Calculated properties

Calculations on VCoSi [F-43m] with MACE-MPA-0 (machine-learned potential) yield a frequency of the lowest Γ-point optical mode (negative values denote imaginary frequencies) of 237.7 cm^-1.
With PBE+D3(BJ), we obtain for a (10-10) slab of LiGaS2 [P-3m1] (film thickness 12.2 Å) an IP of 6.23 eV.
With DFT-PBE, we obtain for TaCo3Al2 [Pmma] a volume per atom of 12.8 Å³ per atom.
Calculations on NbW3 [P4/mmm] with DFT-PBEsol yield an arithmetic mean of the Voigt and Reuss shear moduli of 128.2 GPa, a polycrystalline Young's modulus (Hill) of 334.9 GPa, a Voigt-Reuss-Hill Poisson ratio ν_VRH of 0.306, a longitudinal sound velocity vl (polycrystalline) of 5.246 km/s, an aggregate shear-wave velocity VS of 2.774 km/s and a Debye temperature derived from elastic moduli of 365.9 K.